crystal  space group  theory  calculated electronic band gap [eV]
LaHgS2  Pmma  HSE  0.00
ordered Hg0.4Zn0.6Se  R3m  GGA-PBEsol  0.00
MgHg2S3  Cmc2_1  ωB97X  6.21
YAlO3 (yttrium orthoaluminate)  R-3c  vdW-DF-cx  5.11